Calculations on AgCu2InS4 [I-42m] (on the lattice of AgCu2GaS4) with r²SCAN+D3(BJ) yield a D(E) averaged from about 0.2 eV below to about 0.2 eV above EF of 0.611 states/eV per atom. With DFT-r2SCAN, we obtain for CaScZn4 [Pmmm] (-2% biaxial strain in the (001) plane) a maximum first-shell Ca–neighbour separation r_max of 3.271 Å and a strain perpendicular to the (001) plane of 1.163 %. Calculations on ordered GaAs0.8Sb0.2 [I-4m2] with DFT-HSE06 yield a calculated band-gap energy of 0.9 eV. With DFT-r2SCAN, we obtain for BeZn3Te4 [P-4m2] a lowest zone-center optical phonon frequency (negative if imaginary) of 51.41 cm-1, an average high-frequency dielectric constant of 7.586, a directionally averaged long-wavelength refractive index of 2.754 and a birefringence n∥ − n⊥ relative to the optic axis of 0.006. Calculations on PtAg3 [Pm-3m] with HSE12s yield a calculated band-gap energy of 0.0 eV. With r²SCAN+rVV10, we obtain for Mn2Co4Al3In3 [I4/mmm] a D(E) averaged from about 0.4 eV below to about 0.4 eV above EF of 0.609 states/eV per atom, a spin polarization near EF of -31.54 % and a largest local magnetic moment (spin contribution) of 3.596 Bohr magnetons. Calculations on GeN2 [Pa-3] (on the lattice of SiN2) with DD-r²SCANH yield a calculated Eg^dir of 6.943 eV. As measured, TlBiS2 (R-3m) has a band gap of 0.4 eV. Calculations on TlBiS2 [R3m] with SCAN yield a calculated band-gap energy of 0.9 eV.